First-principles data

With r2SCAN, we obtain for a dilute Si solute in ScTi₂N₃ (Immm) (remark: it replaces Sc) a ΔH_sol at saturation of 2.35 eV and a solute misfit volume of -6.0 Å³ per solute atom.